Calculated properties

trigonal LaPtAsO6 in P312 was studied in r2SCAN meta-GGA, where its formation energy equals -1.89 eV atom⁻¹.